Computed values

Compound	Case	Theory	C-N separation at the saddle point for the dissociating bond [angstrom]	ν_imag of the transition state (magnitude, slab frozen) [cm-1]	net adsorbate charge at the transition state from Bader analysis [e]	ΔE_ZPE‡ for the forward reaction [eV]
reaction iPr-amd* → CH3CH(CH3)NCCH3* + CH3CH(CH3)N* on Co/Si-terminated CoSi2(110)	iPr-amd: N,N'-diisopropylacetamidinate	rev-vdW-DF2	1.94	289	-1.54	-0.10